First-principles data

[HSE06] Ba2NiRuO6 (space group P63/mmc): max. abs. magnetic moment per Ru atom (within atomic spheres) = 1.49 Bohr magnetons, max. abs. magnetic moment per Ni atom (within atomic spheres) = 1.43 Bohr magnetons, max. abs. magnetic moment per O atom (within atomic spheres) = 0.28 Bohr magnetons
[HSE06] Tl2VBr5Cl (space group I4mm): max. abs. magnetic moment per V atom (within atomic spheres) = 0.97 Bohr magnetons